Within r2SCAN+U+rVV10, K1 Mn2 Na1 O4 [Pmn2<sub>1</sub>] is found to have a computed bandgap of 2.3 eV.

Within r2SCAN+rVV10, LaSI [P21/c] is found to have a computed bandgap of 2.6 eV.

La1 O6 Ta1 Ti1 [P-31c] was studied in r2SCAN, where its computed bandgap equals 4.0 eV.

Within r2SCAN+rVV10, Cl2 H4 Sc1 Y1 [Pm] is found to have a computed bandgap of 3.0 eV.

Within r2SCAN, Ga1 Li4 O4 Rb1 [C222<sub>1</sub>] is found to have a computed bandgap of 4.5 eV.

Within HSE06, Na2BeSnS4 [I-4] is found to have a computed bandgap of 3.4 eV.

Within r2SCAN, TcAs [Pnma] is found to have a computed bandgap of 0.0 eV.

Er2 Li1 Na1 Te4 [R-3m] was studied in HSE06 (remark: 4f levels left out), where its computed bandgap equals 1.7 eV.